Simulation summary

According to HSE06, Sr4As2ClBr [#2] (at 1.5 GPa) has a calculated minimum vertical band gap of 1.157 eV and a hole conductivity effective mass (directional harmonic mean) of 0.367 mₑ.
At the PET-OMat-S (machine-learned potential) level, Ag9Cu intermetallic [#12] (at 8 GPa) shows a volume per atom of 16.1 A^3/atom.
According to MACE-MPA-0 (machine-learned potential), Ta2Sb2SO [#2] has a VRH shear modulus G of 25.79 GPa, a Hill Young's modulus E_H of 67.31 GPa, an isotropic Poisson ratio (VRH) of 0.305, a polycrystalline longitudinal sound velocity of 3.241 km/s, an aggregate shear-wave velocity V_S of 1.716 km/s and a Debye temperature (elastic) of 208.1 K.
At the r2SCAN+D3(BJ) level, SbNS2Cl6 [#71] shows a calculated E_gap of 1.87 eV.